{"formula": "tetragonal MoFe4", "sg": "I4/mmm, tetragonal", "case": "(001) face, d_slab = 14.5 Å", "xc": "PET-OMat-S (machine-learned potential)", "surface energy γ [J/m^2]": 2.60}